formula, system, method, remark, initial-state Bader charge of Si (no core hole) [e], q_Bader(Si) with the core hole (hole charge included) [e]
clean Si(100)-p(2×2) with buckled dimers, "surface Si atom (bonded to 3 Si, and to C of the adsorbate; 0.3 Å below the adsorbate-free surface's top heavy atom) beside intact adsorbed RuCp2, coverage = 0.85/nm2", r2SCAN on r2SCAN+rVV10 geometries, "partly dissociated, with a bond stretched by over 18%", 0.79, -0.74
α-cristobalite SiO2(101) with 2.4 OSiMe3 and 2.4 OH per nm², "surface Si atom (bonded to O and 2 C, and to Cl of the adsorbate; 1.4 Å below the adsorbate-free surface's top heavy atom) beside reacted BCl3 (split into CH3BCl2 (with CH3 from the slab, with no bond to the surface) and Cl (on Si)), coverage 0.61 per nm²", r2SCAN on r2SCAN+rVV10 geometries, one of several forms of this termination; other products may be lower, 2.92, 2.26
amorphous Si3N4 with 4.3 NH2 and 4.3 NH per nm², "surface Si atom (bonded to 3 N, and to F of the adsorbate; 1.8 Å below the adsorbate-free surface's top heavy atom; Si-N 1.68 to 1.72 Å, Si-adsorbate F 1.61 Å) beside reacted F2 (split into 2 × F (on Si)), coverage 0.86 per nm²", r2SCAN on r2SCAN+rVV10 geometries, "one small patch, and a learned potential made the glass; the surface is metastable, as it has a lower form; other products may be lower", 3.13, 3.19